Ge7Hf6Pt7Y (space group R3, no. 146), neutral Hf vacancy (V_{Hf})
functional: r2SCAN
vacancy-induced change in total magnetic moment: 0.00 μB

AlNbSb (space group P4/nmm, no. 129)
functional: r2SCAN
average energy of a set of vacancies: 2.59 eV

Bi2O4Ti5 (space group I4/mmm, no. 139)
functional: r2SCAN
calculated band-gap energy: 0.00 eV

HLi4N (space group I41/a, no. 88)
functional: r2SCAN
G: 18 GPa
elastic modulus (E): 48 GPa

rock-salt BaO (space group Fm-3m), (100) surface
functional: r2SCAN
surface energy per unit area: 0.39 J m⁻²

Be8CuInS16Zn6 (space group R3m, no. 160)
functional: r2SCAN
total magnetic moment per atom: 0.00 μB/atom

Pd2Se3 (space group Pmmn, no. 59)
functional: HSE06
calculated band-gap energy: 0.89 eV

PtTe (space group P4/nmm, no. 129), (001) facet
functional: r2SCAN+rVV10
work function Φ: 4.26 eV

F7In2Sc (space group Cm, no. 8)
functional: r2SCAN
formation energy: -3.19 eV/atom

Al3O6V (space group R3, no. 146)
functional: HSE06
calculated band-gap energy: 3.39 eV

Ge8MgTe2 (space group P-3m1, no. 164)
functional: r2SCAN+rVV10
ρ: 5.24 g/cc
energy above the convex hull of competing phases: 54 meV per atom
cohesive energy (E_coh): 3.72 eV/atom
density of states at the Fermi level: 0.07 per eV per atom

Th2N3H2 (space group R-3m)
functional: r2SCAN+D4
ρ: 8.54 g/cc
energy above the convex hull of competing phases: 208 meV per atom
density of states at the Fermi level: 0.26 per eV per atom

zinc-blende MnSe
functional: r2SCAN+rVV10
ρ: 4.54 g/cc
energy above the convex hull of competing phases: 23 meV per atom
cohesive energy (E_coh): 3.99 eV/atom
observed: MnSe (Fm-3m): cohesive energy 680 kJ/mol (heats of formation); MnSe (cubic, Fm-3m): density 5.45 g/cm³ (298 K)

Bi2MgO4 (space group R-3m, no. 166)
functional: HSE06
calculated lowest direct bandgap: 2.50 eV
calculated electronic band gap E_g with SOC included: 1.75 eV

Co2GaSbTa2 (space group P-4m2, no. 115)
functional: r2SCAN+rVV10
ρ: 11.50 g/cc
energy above the convex hull of competing phases: 23 meV per atom
cohesive energy (E_coh): 5.74 eV/atom

Ca4O9Ta2 (space group P21/c, no. 14), ion: Mn2+
functional: r2SCAN+U, scaled to measurement
Mn²⁺ luminescence energy from r2SCAN+U: 1.84 eV